First-principles data

At the SevenNet-0 (machine-learned potential) level, Hg2AsCl [R3m] shows a shear modulus (VRH average) of 5.03 GPa, an isotropic Young's modulus in the Voigt–Reuss–Hill (VRH) scheme of 14.22 GPa, an elastic modulus C11 of 48.60 GPa, an elastic modulus C12 of 42.20 GPa, an elastic modulus C13 of 12.28 GPa and an elastic modulus C33 of 33.84 GPa.